formula	system	method	remark	⁶⁹Ga isotropic hyperfine coupling [MHz]	b(⁶⁹Ga) (axial hf term, A∥ = a + 2b) [MHz]
alpha-GaN	cadmium-for-gallium substitution complexed with a manganese-for-gallium substitution, charge 0, spin 3/2, about Cs symmetry, nucleus: Ga with 4 N at 1.89 to 2.01 Å, 3.24 Å from the atom with the most spin, mean of 2 alike	HSE06	the isotropic part lacks core polarization	24.8	1.45